Computed values

DFT-r2SCAN gives the 13 O atoms (those within 4 Å of the defect) at an O vacancy (charge 0; the missing O was bonded to 2 In, 1 Ga and 1 Zn; nearest metals Zn at 1.8 Å, In at 1.9 Å, In at 2.7 Å, Ga at 3.3 Å and Ga at 3.5 Å) in amorphous InGaZnO4 (cooled at 270 K/ps) (remark: not checked against measurements; a learned potential made the glass; includes a lasting rearrangement of the glass) a mean initial-state O 1s binding-energy shift (relative to the same atoms without the defect) of -0.18 eV.